DFT results

crystal & space group & functional & largest paramagnetic-state d-shell local moment at long times [Bohr magnetons] & largest instantaneous d-shell moment m$_{inst}$ [Bohr magnetons] & quasiparticle mass enhancement \\
\hline
Al$_3$TaTi$_2$ & P2/m & PBEsol+DMFT & 0.215 & 1.639 & 1.185 \\